Simulation summary

With r2SCANh, we obtain for LuCd₂NbO₆ in R3, rhombohedral a calculated bandgap of 3.88 eV. With DFT (r2SCAN), we obtain for ScMg₅Au₄ in P4/m, tetragonal a D_calc of 8.52 g/cm^3, an E_hull (compound itself excluded from the hull) of 45 meV atom⁻¹, a cohesive energy of 3.20 eV/atom and a density of states at the Fermi energy of 0.33 per eV per atom. Calculations on SrCu₂S₂ in P3̄m1, trigonal with hybrid DFT (HSE06) yield a calculated direct gap Eg^dir of 2.21 eV. Calculations on SeIBr in Pna21 with hybrid DFT (HSE06) yield a calculated direct gap Eg^dir of 1.84 eV. Calculations on MoFe₂Co₂Be₁₈ in Fd3̄m, cubic with DFT (r2SCAN) yield a D_calc of 3.95 g/cm^3, a cohesive energy of 4.16 eV/atom and a density of states at the Fermi energy of 0.238 per eV per atom. Calculations on NiMnO₂(OH)₂ in Fdd2, orthorhombic with a study of an altermagnet's splitting in HSE06 (with r2SCAN's k-mesh correction) (remark: from a coarse k-mesh) yield a HSE06-calculated average altermagnetic (AM) splitting of opposite-spin bands of 0.059 eV. Calculations on alpha-MnSO₄ with PBEsol+U+V (U and V by linear response) yield a largest atomic magnetic moment from PBEsol+U+V of 4.23 μB. Calculations on Li₄PbO₄ in P4̄3m, cubic with hybrid DFT (HSE06) yield a calculated bandgap of 3.07 eV. In the lab, GeAs2Te4 (R-3m) shows a density of 6.26 g/cm³ (trigonal, X-ray density). Calculations on GeAs₂Te₄ in R3̄m, rhombohedral with r2SCAN+rVV10 yield a D_calc of 6.32 g/cm^3, an E_hull (compound itself excluded from the hull) of 22 meV atom⁻¹ and a cohesive energy of 2.89 eV/atom. With DFT (PBE), we obtain for thiospinel Co₃S₄ a net magnetization of 0.00 μB/atom. With DFT (r2SCAN), we obtain for BaY₂NiO₅ in Immm, orthorhombic a maximum atomic magnetic moment μ_max of 1.54 μB, a μ_0M_s of 0.00 T and a magnetic energy difference ΔE = E_other − EFM (lowest-energy other order) of -87 meV per magnetic atom. Calculations on Pb₂PdBr₆ in P2₁/c, monoclinic with hybrid DFT (HSE06) yield a calculated bandgap of 2.08 eV. With r2SCAN+rVV10, we obtain for marcasite LiO2 in Pnnm a D_calc of 2.46 g/cm^3, an E_hull (compound itself excluded from the hull) of 30 meV atom⁻¹ and a cohesive energy of 3.48 eV/atom. Calculations on Y₂Cu₂O₅ in Pna2₁, orthorhombic with DFT (r2SCAN) yield a D_calc of 5.42 g/cm^3, an E_hull (compound itself excluded from the hull) of 31 meV atom⁻¹ and a cohesive energy of 5.82 eV/atom. With r2SCAN+rVV10, we obtain for LiAg2VO4 in P-42c a D_calc of 5.47 g/cm^3 and a cohesive energy of 4.68 eV/atom. Calculations on Y₂Sc₃O₇ in C2/m, monoclinic with DFT (PBE) yield a formation energy from the elements of -3.43 eV/atom. Calculations on Ba₂CaSi₂O₇ in P4̄2₁m, tetragonal with DFT (r2SCAN) yield a formation energy from the elements of -3.26 eV/atom. Calculations on Cs₂VF₆ in P6₃mc, hexagonal with r2SCAN+rVV10 yield a calculated bandgap of 0.86 eV. Calculations on MnCoCuSn in F4̄3m, cubic with DFT (r2SCAN) yield a volume per atom of 14.3 Å³ per atom. With DFT (r2SCAN), we obtain for Li₃Al₃O₂(CN₂)₄ in P3̄m1, trigonal a high-frequency relative permittivity of 3.25, a wavenumber of the lowest optical phonon at the Γ point of 28 cm^-1 and a maximum phonon frequency ω_max at Γ (with NAC) of 2355 cm^-1. With DFT (PBEsol), we obtain for Li₂TiSiO₅ in P1̄, triclinic a volume per atom of 9.9 Å³ per atom. With r2SCAN+U, we obtain for Ag₃Cr₂F₁₂ in P3̄, trigonal a net magnetization of 0.53 μB/atom. Calculations on CsKIBr in C2/m with DFT (PBE) yield a volume per atom of 59.0 Å³ per atom. Calculations on LiMnO₂ in P2₁, monoclinic with r2SCAN+U+rVV10 yield a calculated direct gap Eg^dir of 2.01 eV. Calculations on Er₁₁Au₃ in Pnma, orthorhombic with DFT (r2SCAN) yield a D_calc of 10.21 g/cm^3 and a density of states at the Fermi energy of 0.65 per eV per atom. With DFT (PBE), we obtain for EuFe₂P₂ in I4/mmm, tetragonal a formation energy from the elements of -0.93 eV/atom. Calculations on LiAl(CO₃)₂ in I4̄2d, tetragonal with hybrid DFT (HSE06) yield a calculated direct gap Eg^dir of 7.21 eV, a D_calc of 2.08 g/cm^3 and an E_hull (compound itself excluded from the hull) of 116 meV atom⁻¹. With DFT (r2SCAN), we obtain for PtCuGa in Pnma a volume per atom of 13.8 Å³ per atom. With DFT (r2SCAN), we obtain for NiZr₄S₈ in P3m1, trigonal a maximum atomic magnetic moment μ_max of 0.91 μB, a μ_0M_s of 0.00 T, an absolute DOS spin polarization at EF of 0.0 % and a magnetic energy difference ΔE = E_other − EFM (lowest-energy other order) of -5 meV per magnetic atom. Calculations on LaNiH4 in Cmcm with DFT (r2SCAN) yield a volume per atom of 9.5 Å³ per atom. With DFT (PBE), we obtain for Ta₈GeTe in P4/nmm, tetragonal a volume per atom of 19.2 Å³ per atom. With DFT (r2SCAN), we obtain for double perovskite La₂NiOsO₆ a D_calc of 8.36 g/cm^3 and a cohesive energy of 6.22 eV/atom.